| Formula | Symmetry | System | Method | Result |
|---|---|---|---|---|
| Ba3 Mo2 O9 | R-3c | electron carriers | HSE06 + SOC | highest power factor over relaxation time (300 K) 9.0 ×10¹⁰ W/(m K² s); highest power factor over relaxation time (600 K) 8.3 ×10¹⁰ W/(m K² s); highest power factor over relaxation time (900 K) 8.7 ×10¹⁰ W/(m K² s) |
| Ba1 Ca6 O17 P4 | R-3m | - | HSE06 | electronic permittivity 2.79; refractive index 1.67; birefringence 0.003; reflectance below the gap 0.063; electronic polarisability 32.5 Å³ per formula unit |
| K6 Mn1 Te4 | P6_3mc | - | r2SCAN+rVV10 and HSE06 | elastic constant (C11) 33.4 GPa; elastic constant (C12) 14.4 GPa; elastic constant (C13) 13.1 GPa; elastic constant (C33) 17.5 GPa; elastic constant (C44) 9.0 GPa |
| Bi2 O6 S1 | C2/c | - | r2SCAN | static dielectric constant 39.7 |